CoRu3Si8 (Pmmm) by GGA-PBEsol -> density of states within about 0.4 eV of the Fermi energy 0.383 states/eV per atom
orthorhombic NbWMo2S8 (Imm2), (010) biaxial strain, ε = +3% by rev-vdW-DF2 (remark: doubtful) -> density of states within about 0.4 eV of the Fermi energy 0.224 states/eV per atom
La5AgPb3 (P63/mcm), +2.4% biaxial strain in the (10-10) plane, other dimensions held by GGA-PBE (remark: doubtful) -> density of states within about 0.4 eV of the Fermi energy 1.026 states/eV per atom
orthorhombic Ca2In (Pnma), (001) biaxial strain, ε = +1% by PBE+D3(BJ) -> density of states within about 0.4 eV of the Fermi energy 0.781 states/eV per atom
orthorhombic WVO4 (Pmn21), (010) biaxial strain, ε = +3% by GGA-PBE -> density of states within about 0.4 eV of the Fermi energy 0.465 states/eV per atom, electron spin polarization in an energy window around EF 40.32 %, largest atomic spin magnetic moment 1.631 μ_B, strain energy per atom 16.35 meV atom⁻¹, direction-averaged in-plane stress σip (positive for tension) 8.091 GPa
trigonal MoSiC2 (P3m1) by GGA-PBEsol -> density of states within about 0.4 eV of the Fermi energy 0.432 states/eV per atom
monoclinic ordered PtGe0.125Si0.875 (Pm), (100) biaxial strain, ε = +3% by GGA-PBEsol -> density of states within about 0.4 eV of the Fermi energy 0.289 states/eV per atom, strain energy per atom 22.70 meV atom⁻¹, direction-averaged in-plane stress σip (positive for tension) 7.793 GPa
IrAl5 (R-3c), +1.6% biaxial strain in the (0001) plane by SCAN -> density of states within about 0.4 eV of the Fermi energy 0.421 states/eV per atom
orthorhombic ordered Hf0.5Ti0.5VO4 (Imm2), (001) biaxial strain, ε = +0.8% by LDA -> density of states within about 0.4 eV of the Fermi energy 0.377 states/eV per atom, electron spin polarization in an energy window around EF 68.68 %, largest atomic spin magnetic moment 0.744 μ_B, strain energy per atom 1.547 meV atom⁻¹, direction-averaged in-plane stress σip (positive for tension) 3.283 GPa
monoclinic ordered PdSe1.5S0.5 (P21), +1% uniaxial strain parallel to [010] by rSCAN (remark: doubtful) -> density of states within about 0.4 eV of the Fermi energy 0.216 states/eV per atom
orthorhombic ordered Ta0.25Nb0.75C (Pmm2), using the TaNb3N4 cell parameters by r²SCAN -> density of states within about 0.4 eV of the Fermi energy 0.241 states/eV per atom
ScCoSi (Pnma), -0.75% uniaxial strain along [100] by GGA-PBEsol (remark: doubtful: the average over energy may be far from the value at the Fermi level itself, and can even change the other way) -> density of states within about 0.4 eV of the Fermi energy 0.556 states/eV per atom
hexagonal Mn5Si3 (P63/mcm), +2% uniaxial strain parallel to [11-20] by GGA-PBEsol -> density of states within about 0.4 eV of the Fermi energy 1.181 states/eV per atom, strain energy per atom 4.881 meV atom⁻¹, uniaxial stress (tension positive) 7.384 GPa
Al4Zr2C5 (R-3m), +1.5% biaxial strain in the (0001) plane by WC -> density of states within about 0.4 eV of the Fermi energy 0.172 states/eV per atom
monoclinic Cu2SnS3 (Cm), -2% uniaxial strain parallel to [100] by r²SCAN -> density of states within about 0.4 eV of the Fermi energy 0.322 states/eV per atom, strain energy per atom 1.523 meV atom⁻¹, uniaxial stress (tension positive) -1.149 GPa
In6N5P (P3m1), +0.8% biaxial strain in the (0001) plane by LAK -> density of states within about 0.4 eV of the Fermi energy 0.050 states/eV per atom